{"formula": "trigonal NbS2", "sg": "P-3m1, #164", "xc": "vdW-DF-cx", "C13 [GPa]": 14.54, "C33 [GPa]": 59.71, "C44 [GPa]": 25.33}